optB88-vdW//rev-vdW-DF2 predicts that the reaction Ti(N(CH3)2)2Cl2* → Ti(N(CH3)2)2Cl* + Cl* on Al-terminated γ-TiAl(110) precovered with 6.6 H per nm² (1.37 nm² cell) (remark: the same calculation in rev-vdW-DF2 missed its lab check on clean surfaces' barriers; counts from the reactant's rearranged layer) has a transition-state energy relative to the gas-phase reactant of -2.18 eV and a ΔΔE_TS (covered − clean, each vs. gas phase) of -0.34 eV. r2SCAN with a full core hole predicts that an O atom (neighbours Ga at 1.84 Å (which has 4 O), Zn at 1.94 Å (4 O), In at 2.12 Å (5 O)) in low-density amorphous InGaZnO4 (4.75 g/cm³) (defect-free, quenched sample 8, 1 eV broadening, energy scale calibrated to ZnO's measured peak) (remark: not checked against measurements; a learned potential made the glass) has an O K-edge σ_abs at peak 1 of 2 of 0.82 Mb and an O K-edge absorption cross section at the 2nd of 2 peaks of 0.92 Mb. harmonic transition-state theory on r2SCAN+rVV10//rev-vdW-DF2 predicts that the dissociation of SiI2OCH3* into SiIOCH3* and I* on the Si-terminated HfSi(210) surface (lattice parameters b < c < a) (remark: the same calculation in rev-vdW-DF2 missed its lab check on barriers) has a log10 of the forward rate constant in s⁻¹ at 200 °C of 12.1, a log10 of the forward rate constant in s⁻¹ at 300 °C of 12.4, a log10 of the forward rate constant in s⁻¹ at 400 °C of 12.5 and a log10(k_rev/s⁻¹) at 300 °C, per site at unit coverages of 10.0. binary-encounter-Bethe (BEB) theory on G0W0 levels//ωB97X-D3(BJ) predicts that gaseous MgCp(NEt2) (name: (cyclopentadienyl)(diethylamido)magnesium) (remark: not checked against measurements) has an electron energy at the peak of the ionisation cross section of 70 eV.